{"compound": "Mg(BF4)I", "space_group": "P4_2/ncm", "method": "DFT-PBEsol", "D_calc [g cm⁻³]": 3.27}
{"compound": "SrAg2", "space_group": "P6/mmm", "method": "DFT (r2SCAN)", "G [GPa]": 17, "Young's modulus E [GPa]": 45}
{"compound": "Ba4CoFe3O11", "space_group": "I4mm", "method": "DFT (r2SCAN)", "maximum atomic magnetic moment μ_max [Bohr magnetons]": 3.74, "μ_0M_s [T]": 0.00, "energy advantage of parallel spin alignment over the best alternative arrangement [meV per magnetic atom]": -109}
{"compound": "rutile IrO2", "method": "r²SCANh", "net spin moment [Bohr magnetons per atom]": 0.28}
{"compound": "Ba2CoNbO6", "space_group": "C2/m", "method": "r²SCAN+U", "maximum atomic magnetic moment μ_max [Bohr magnetons]": 3.01, "μ_0M_s [T]": 0.00, "energy advantage of parallel spin alignment over the best alternative arrangement [meV per magnetic atom]": -3}
{"compound": "Mg2PoTe", "space_group": "Pna2_1", "method": "r²SCAN+rVV10", "D_calc [g cm⁻³]": 4.59, "decomposition energy (negative if stable) [meV atom⁻¹]": 1, "cohesive energy of the solid [eV per atom]": 3.02}
{"compound": "KCuMnS2", "space_group": "Cccm", "method": "DFT (r2SCAN)", "volume [Å³ per atom]": 20.3}
{"compound": "C3N4", "space_group": "P1", "method": "r²SCAN+rVV10", "volume [Å³ per atom]": 10.3}
{"compound": "gamma-LiAlO2", "method": "a fit to the RPA's screening (on r²SCAN's bands)", "screening wave vector [Å⁻¹]": 1.36}
{"compound": "K2Se3", "space_group": "Cmc2_1", "method": "DFT (r2SCAN)", "computed minimum vertical gap between the valence and conduction bands [eV]": 1.09}
{"compound": "orthorhombic MnCoSi", "space_group": "Pnma", "method": "DFT-PBE", "net spin moment [Bohr magnetons per atom]": 1.16}
{"compound": "TlInCl2", "space_group": "Pnma", "system": "gap: HSE06, wavelength: 450, thickness: 500", "method": "an independent-particle absorption spectrum (r²SCAN+rVV10, shifted to HSE06's gap)", "computed absorption onset relative to the band gap [eV]": 0.39, "real refractive index (450 nm)": 2.79, "birefringence at a wavelength of 450 nm": 0.434}